HSE06 predicts that a rhombohedral La$_{2}$ZnVO$_{6}$(11$\bar{2}$0) slab in R$\bar{3}$, no. 148 (8.4 Å slab) (remark: doubtful: the result may have an error that comes from the set-up or the analysis) has a largest on-site spin moment of 0.815 Bohr magnetons.
HSE06 predicts that a sheet of PtNb2S6 has a mean density of states in a window of roughly ±0.4 eV centred on E$_{F}$ of 0.077 states/eV per atom.